First-principles data

Formula; Symmetry; Case; Functional; Result
Zr5Pb3As; P63/mcm; -; r2SCAN; bulk modulus K 109 GPa
stannite-type GaZn2CuSe4; -; -; DD-RSH-CAM with spin-orbit coupling; calculated minimum direct energy gap less the fundamental gap with the dielectric-dependent range-separated hybrid DD-RSH-CAM 0.00 eV
Y2AuTe; Cmcm; -; r2SCAN+rVV10; bulk modulus K 75 GPa
SrNiF4; Cmc21; -; r2SCAN; "maximum atomic magnetic moment μ_max 1.69 μ_B; saturation magnetisation μ_0M_s 0.00 T; min(E_non-FM) − EFM -48 meV per magnetic atom"
barium molybdenum phosphide Ba15MoP48; P1; -; r2SCANh; calculated band gap Eg 1.15 eV
Zn8RhSi7Sb16; I-4; -; HSEsol; "density ρ 5.39 g/cc; energy relative to competing phases 126 meV per atom"
Sc-Mg-Pt compound ScMg2Pt; Cmcm; -; r2SCAN; E_form -0.69 eV atom⁻¹
rubidium gallium oxide RbGaO2; Pbca; -; HSE06; calculated smallest direct gap 4.89 eV
Ba2MgSi2O7; P-421m; ion: Cu, by: interstitial, directions: 1; a learned potential (on structures that it relaxed and DFT didn't); MLIP migration barrier of interstitial Cu along the lowest-energy path 0.529 eV
Y2ZrN3; P-3m1; -; PBEsol; E_form -1.90 eV atom⁻¹
Ti-Rh-Cu compound TiRh2Cu; P4/mmm; -; r2SCAN; cell volume per atom 13.6 Å^3/atom
CsSbF6; R-3; (10-10) surface; r2SCAN; E_surf 0.13 J/m²
As4Se2S; R-3m; -; r2SCAN+D4; "density ρ 5.10 g/cc; energy relative to competing phases 44 meV per atom; density of states at the Fermi level 0.00 per eV per atom"
LiBa3Ir2O9; P63/mmc; -; r2SCAN; bulk modulus K 89 GPa
sulvanite Cu3NbSe4; P-43m; -; r2SCAN; E_form -0.61 eV atom⁻¹
inverse spinel dimagnesium titanate; Imma; -; HSE06; calculated smallest direct gap 4.40 eV